Calculated properties

With rev-vdW-DF2, we obtain for dissociation of adsorbed AlH2(N(CH3)3) into adsorbed AlH2 and adsorbed N(CH3)3 on Al/Ru-terminated RuAl(110) an Al-N bond length in the transition state (breaking bond) of 4.07 Å, a TS imaginary mode frequency with a frozen slab (absolute value) of 67 cm^-1, a q_Bader(ads) at the TS of 0.40 e and a ZPE difference between transition state and initial state of -0.08 eV.
Calculations on the reaction Al(Me-amd)(C2H5)2* → Al(C2H5)2* + Me-amd* on Al/Cu-terminated θ-CuAl2(101) (Me-amd: N,N'-dimethylacetamidinate) with rev-vdW-DF2 yield an Al-N bond length in the transition state (breaking bond) of 2.78 Å, a TS imaginary mode frequency with a frozen slab (absolute value) of 64 cm^-1, a q_Bader(ads) at the TS of -0.42 e and a ZPE difference between transition state and initial state of -0.02 eV.
With rev-vdW-DF2, we obtain for the reaction Al(N(CH3)2)3* → Al(N(CH3)2)2* + N(CH3)2* on Al/Ni-terminated NiAl(110) precovered with 12.2 Al per nm² (A = 1.64 nm²) an Al-N bond length in the transition state (breaking bond) of 2.77 Å, a TS imaginary mode frequency with a frozen slab (absolute value) of 47 cm^-1, a q_Bader(ads) at the TS of -1.30 e and a ZPE difference between transition state and initial state of -0.02 eV.